Simulation summary

crystal, space group, theory, result
rhombohedral scandium yttrium aluminum nitride Sc3Y2Al2N7, "R3m, no. 160", PET-OMAD-S (machine-learned potential), C44 119.5 GPa; Hill-averaged Poisson ratio 0.238; longitudinal acoustic velocity (polycrystalline average) 8.550 km/s; transverse wave speed cT in a polycrystalline solid 5.014 km/s; Debye temperature from elastic constants 739.5 K
Zr8Nb, I4/mmm, r2SCAN, volume per atom 22.4 A^3/atom
cubic BHf4O3, "Pm-3m, no. 221", revTPSS, D(E) averaged from about 0.2 eV below to about 0.2 eV above EF 0.431 states/eV per atom
tetragonal scandium tin nitride ScSnN2, "P4/mmm, no. 123", r2SCAN, ΔEf -0.73 eV/atom